| Compound | Symmetry | System | lab value | Method | Remark | Result |
|---|---|---|---|---|---|---|
| cubic BeS (110) with a hexagonal BaNiO3 (10-10) overlayer | - | - | - | r2SCAN+rVV10 | - | work of separation (WoS) 0.528 J m-2; shortest interatomic distance across the interface 1.55 Å; interface dipole potential step ΔV -2.00 eV |
| rock-salt BaO | Fm-3m | (001) surface | BaO (Fm-3m): ionisation energy 5 eV (photoemission threshold) | r2SCAN | - | ionization potential (IP) 3.21 eV |
| cubic Si (100)/cubic MgSe (100) heterojunction | - | - | - | r2SCAN+rVV10 with HSE06 band edges | - | barrier height for holes going from the film to the substrate 1.18 eV; barrier height for electrons going from the substrate to the film -0.245 eV |
| cubic LaAlO3 (100) with a fcc Cu (100) overlayer | - | - | - | r2SCAN+rVV10 | this method failed a lab check: work of separation | work of separation (WoS) 1.32 J m-2 |
| cubic Nb3Pt (100) on an anti-PbCl2-type Cs2S (100) substrate | - | - | - | r2SCAN+rVV10 with HSE06 band edges | this method failed a lab check: a barrier's change between two metals on one substrate | Schottky barrier Φ_n 0.0614 eV; Schottky barrier Φ_p 3.16 eV |
| Cu (001)–PbF2 (111) interface | - | - | - | r2SCAN+rVV10 | - | interfacial distance 2.09 Å |
| β-Al0.5In0.25Ga1.25O3/β-Al0.25Ga1.75O3 on β-Al0.25Ga1.75O3(010) | - | - | - | a dielectric-dependent hybrid + spin-orbit coupling | - | barrier height for electrons going from the first layer to the second layer 0.0171 eV; calculated E_g(first layer) 5.19 eV; calculated E_g(second layer) 5.31 eV |
| HfNCl/MoS2 heterobilayer | - | - | - | r2SCAN+rVV10 | - | adhesion energy 15.1 meV/Å²; interlayer distance 3.38 Å; potential step due to the interface dipole -0.0892 eV |